First-principles data

[r²SCAN+U] AlV2O2(BO3) [Pbam]: heat of formation = -2.67 eV per atom
[DFT (r2SCAN)] Cr2GeO6(010) [Pmn21]: E_surf = 1.24 J/m^2
[hybrid DFT (HSE06)] Sr2SeF2 [P-3m1]: calculated smallest valence-to-conduction band separation at the same k-point = 3.87 eV, calculated energy gap including spin-orbit interaction = 3.72 eV, ρ = 4.40 g/cm³, energy above the lowest-energy combination of other phases = 50 meV atom⁻¹
[hybrid DFT (HSE06)] K2Ge(PO4)2 [P-3]: calculated smallest valence-to-conduction band separation at the same k-point = 6.53 eV
[DFT (r2SCAN)] Li5W7Si4N18 [P3m1]: ρ = 8.24 g/cm³, energy above the lowest-energy combination of other phases = 64 meV atom⁻¹, energy of cohesion = 5.83 eV per atom, total DOS at the Fermi energy = 0.25 per eV per atom
[DFT (r2SCAN)] Sr3Pd15Bi2 [P4/mmm]: K_0 = 107 GPa
[DFT (r2SCAN)] W4CoB4(11-2) [C2/m], spin polarization neglected: WF = 4.87 eV
[DFT (r2SCAN)] Sc3Pt7Si4 [C2/m]: heat of formation = -1.12 eV per atom